Computed values

compound & symmetry & functional & result \\
\hline
LaIr2Ga2 & I4/mmm & MACE-MPA-0 (machine-learned potential) & Voigt–Reuss–Hill shear modulus 46.15 GPa; aggregate Young's modulus Y (VRH) 121.0 GPa; c$_{11}$ 163.6 GPa; c$_{12}$ 75.71 GPa; c$_{13}$ 79.25 GPa; c$_{33}$ 160.8 GPa \\
Hf$_5$NbPd$_2$ & I4/mmm & SevenNet-l3i5 (machine-learned potential) & Voigt–Reuss–Hill shear modulus 24.21 GPa; aggregate Young's modulus Y (VRH) 68.58 GPa; highest zone-center phonon frequency of the computed cell 163.4 cm^-1; Poisson's ratio (Voigt–Reuss–Hill average) 0.417; longitudinal wave speed c$_L$ in a polycrystal 3.655 km/s; polycrystalline shear wave velocity 1.382 km/s \\
Co5IrNi2Si4 & I-42m & PET-OMat-S (machine-learned potential) & Voigt–Reuss–Hill shear modulus 59.52 GPa; aggregate Young's modulus Y (VRH) 161.2 GPa; highest zone-center phonon frequency of the computed cell 434.1 cm^-1; formation energy referenced to the P$\bar{4}$m2 phases of Ir$_3$NiSi$_2$ and Co$_3$NiSi$_2$ 4.118 meV per atom; Poisson's ratio (Voigt–Reuss–Hill average) 0.354; longitudinal wave speed c$_L$ in a polycrystal 5.808 km/s \\
BaSrAg$_2$PAs & Imm2 & PBEsol & Voigt–Reuss–Hill shear modulus 34.39 GPa; aggregate Young's modulus Y (VRH) 85.94 GPa; highest zone-center phonon frequency of the computed cell 264.5 cm^-1; formation energy referenced to the P$\bar{6}$m2 phases of Sr$_2$Ag$_2$PAs and Ba$_2$Ag$_2$PAs 8.379 meV per atom; Poisson's ratio (Voigt–Reuss–Hill average) 0.249; longitudinal wave speed c$_L$ in a polycrystal 4.097 km/s \\
Na$_3$Ta$_2$NbO$_9$ & Cmmm & SevenNet-l3i5 (machine-learned potential) & Voigt–Reuss–Hill shear modulus 100.1 GPa; aggregate Young's modulus Y (VRH) 255.2 GPa; Poisson's ratio (Voigt–Reuss–Hill average) 0.275; longitudinal wave speed c$_L$ in a polycrystal 7.446 km/s; polycrystalline shear wave velocity 4.150 km/s; elastic Debye temperature θ$_D$ 589.4 K \\
Nb$_3$TiC$_2$Ge$_2$ & P3m1 & PET-OMat-S (machine-learned potential) & Voigt–Reuss–Hill shear modulus 106.5 GPa; aggregate Young's modulus Y (VRH) 268.0 GPa; c$_{11}$ 293.4 GPa; c$_{12}$ 106.4 GPa; c$_{13}$ 140.7 GPa; c$_{33}$ 305.5 GPa \\
Zn$_2$SeCl$_2$ & P$\bar{3}$m1 & PBEsol+D3 & Voigt–Reuss–Hill shear modulus 21.57 GPa; aggregate Young's modulus Y (VRH) 54.84 GPa; c$_{11}$ 109.9 GPa; c$_{12}$ 38.23 GPa; c$_{13}$ 16.41 GPa \\
HfZrC & P3m1 & PET-OMAD-S (machine-learned potential) & Voigt–Reuss–Hill shear modulus 48.79 GPa; aggregate Young's modulus Y (VRH) 129.1 GPa; c$_{11}$ 259.4 GPa; c$_{12}$ 63.87 GPa; c$_{13}$ 54.17 GPa; c$_{33}$ 235.0 GPa \\
La$_2$AgGa$_3$ & P3m1 & PET-OMAD-S (machine-learned potential) & Voigt–Reuss–Hill shear modulus 29.12 GPa; aggregate Young's modulus Y (VRH) 75.59 GPa; c$_{11}$ 112.3 GPa; c$_{12}$ 57.00 GPa; c$_{13}$ 45.10 GPa; c$_{33}$ 67.52 GPa \\
Mn$_4$Pt$_4$BiSb$_3$ & P$\bar{4}$3m & PET-OMat-S (machine-learned potential) & Voigt–Reuss–Hill shear modulus 35.90 GPa; aggregate Young's modulus Y (VRH) 96.39 GPa; c$_{11}$ 139.9 GPa; c$_{12}$ 83.01 GPa; c$_{44}$ 41.95 GPa; Poisson's ratio (Voigt–Reuss–Hill average) 0.343 \\
BeZnPbTe$_3$ & Cc & SevenNet-l3i5 (machine-learned potential) & Voigt–Reuss–Hill shear modulus 8.35 GPa; aggregate Young's modulus Y (VRH) 23.10 GPa; Poisson's ratio (Voigt–Reuss–Hill average) 0.383; longitudinal wave speed c$_L$ in a polycrystal 2.746 km/s; polycrystalline shear wave velocity 1.196 km/s; elastic Debye temperature θ$_D$ 127.4 K \\
SnSi$_9$ & Imm2 & PET-OMAD-S (machine-learned potential) & Voigt–Reuss–Hill shear modulus 43.03 GPa; aggregate Young's modulus Y (VRH) 109.6 GPa; highest zone-center phonon frequency of the computed cell 492.4 cm^-1; Poisson's ratio (Voigt–Reuss–Hill average) 0.273; Vickers hardness predicted by an empirical model 6.497 GPa; longitudinal wave speed c$_L$ in a polycrystal 6.886 km/s \\
HgSb$_2$S$_4$ & C2/m & PET-OMat-S+D3(BJ) (machine-learned potential) & Voigt–Reuss–Hill shear modulus 12.15 GPa; aggregate Young's modulus Y (VRH) 32.41 GPa; Poisson's ratio (Voigt–Reuss–Hill average) 0.334; longitudinal wave speed c$_L$ in a polycrystal 2.948 km/s; polycrystalline shear wave velocity 1.473 km/s; elastic Debye temperature θ$_D$ 170.0 K \\
In$_2$WO$_6$ & P$\bar{3}$1m & PBEsol & Voigt–Reuss–Hill shear modulus 96.01 GPa; aggregate Young's modulus Y (VRH) 248.7 GPa; c$_{11}$ 329.9 GPa; c$_{12}$ 149.8 GPa; c$_{13}$ 147.9 GPa; c$_{33}$ 277.0 GPa \\
WRuIrCo & Pmmm & SevenNet-0 (machine-learned potential) & Voigt–Reuss–Hill shear modulus 80.25 GPa; aggregate Young's modulus Y (VRH) 219.9 GPa; Poisson's ratio (Voigt–Reuss–Hill average) 0.370; longitudinal wave speed c$_L$ in a polycrystal 4.894 km/s; polycrystalline shear wave velocity 2.223 km/s; elastic Debye temperature θ$_D$ 311.8 K \\
Ga$_3$PAsSb & Imm2 & PET-OMAD-S (machine-learned potential) & Voigt–Reuss–Hill shear modulus 35.04 GPa; aggregate Young's modulus Y (VRH) 88.68 GPa; Poisson's ratio (Voigt–Reuss–Hill average) 0.266; Vickers hardness predicted by an empirical model 5.290 GPa; longitudinal wave speed c$_L$ in a polycrystal 4.626 km/s; polycrystalline shear wave velocity 2.613 km/s \\
SrIn$_2$SnO$_6$ & R3 & PBEsol & Voigt–Reuss–Hill shear modulus 53.49 GPa; aggregate Young's modulus Y (VRH) 142.4 GPa; c$_{11}$ 238.7 GPa; c$_{12}$ 129.4 GPa; c$_{13}$ 90.28 GPa \\
LaAu$_4$In & F$\bar{4}$3m & HSE06 & Voigt–Reuss–Hill shear modulus 29.19 GPa; aggregate Young's modulus Y (VRH) 80.15 GPa; c$_{11}$ 127.0 GPa; c$_{12}$ 94.39 GPa; c$_{44}$ 43.08 GPa; Poisson's ratio (Voigt–Reuss–Hill average) 0.373 \\
Sb$_3$AsS$_2$Se$_4$ & Cm & PET-OMat-S+D3(BJ) (machine-learned potential) & Voigt–Reuss–Hill shear modulus 19.22 GPa; aggregate Young's modulus Y (VRH) 48.69 GPa; highest zone-center phonon frequency of the computed cell 238.1 cm^-1; Poisson's ratio (Voigt–Reuss–Hill average) 0.267 \\
Li2SiTe3 & Cc & SevenNet-l3i5 (machine-learned potential) & Voigt–Reuss–Hill shear modulus 8.38 GPa; aggregate Young's modulus Y (VRH) 22.16 GPa; Poisson's ratio (Voigt–Reuss–Hill average) 0.322; longitudinal wave speed c$_L$ in a polycrystal 2.833 km/s; polycrystalline shear wave velocity 1.452 km/s; elastic Debye temperature θ$_D$ 156.6 K \\
NiPd$_5$In$_2$Sn$_4$ & Immm & PET-OMat-S (machine-learned potential) & Voigt–Reuss–Hill shear modulus 36.76 GPa; aggregate Young's modulus Y (VRH) 98.35 GPa; highest zone-center phonon frequency of the computed cell 221.8 cm^-1; formation energy referenced to the P6/mmm phases of Ni$_3$InSn$_2$ and Pd$_3$InSn$_2$ 13.70 meV per atom; Poisson's ratio (Voigt–Reuss–Hill average) 0.338; longitudinal wave speed c$_L$ in a polycrystal 4.136 km/s \\
AgSb$_3$S$_6$ & C2/m & LDA & Voigt–Reuss–Hill shear modulus 18.69 GPa; aggregate Young's modulus Y (VRH) 50.32 GPa; Poisson's ratio (Voigt–Reuss–Hill average) 0.346; longitudinal wave speed c$_L$ in a polycrystal 3.920 km/s; polycrystalline shear wave velocity 1.902 km/s; elastic Debye temperature θ$_D$ 229.3 K \\
Cs2NaIrO6 & Fm-3m & MACE-MPA-0+D3(BJ) (machine-learned potential) & Voigt–Reuss–Hill shear modulus 8.93 GPa; aggregate Young's modulus Y (VRH) 24.94 GPa; c$_{11}$ 46.32 GPa; c$_{12}$ 36.75 GPa; c$_{44}$ 13.56 GPa; Poisson's ratio (Voigt–Reuss–Hill average) 0.396 \\
Ti$_6$PdSn$_2$ & P$\bar{6}$2m & MACE-MPA-0 (machine-learned potential) & Voigt–Reuss–Hill shear modulus 39.75 GPa; aggregate Young's modulus Y (VRH) 107.9 GPa; c$_{11}$ 172.6 GPa; c$_{12}$ 111.8 GPa; c$_{13}$ 106.8 GPa; c$_{33}$ 148.7 GPa \\